DFT results

Calculations on an N vacancy near the interface of Si3N4 deposited on the polar faces of GaN (3.4 Å into the amorphous Si3N4 from interface 1, the Ga face, (0001), of GaN against Si3N4) with hybrid DFT (HSE06) (remark: one site in one model; shallow levels aren't counted) yield a preferred charge state in the p-type limit (Fermi level at the GaN VBM) of 1 e and a stable defect charge state at EF = EC of GaN of -1 e.
With hybrid DFT (HSE06), we obtain for Zn substituting for Ga near the interface of Al2O3 on GaN(0001) (3.4 Å into the GaN from interface 1, the Ga face, (0001), of GaN against Al2O3) (remark: one site in one model; shallow levels aren't counted) a preferred charge state in the p-type limit (Fermi level at the GaN VBM) of 0.00 e and a stable defect charge state at EF = EC of GaN of -1 e.
With hybrid DFT (HSE06), we obtain for an O vacancy with added 2 H near the interface of SiO2 on the polar faces of GaN (0.7 Å into the amorphous SiO2 from interface 1, the Ga face, (0001), of GaN against SiO2) (remark: one site in one model; shallow levels aren't counted; the passivant doesn't stay bonded at the defect) a preferred charge state in the p-type limit (Fermi level at the GaN VBM) of 4 e and a stable defect charge state at EF = EC of GaN of 0.00 e.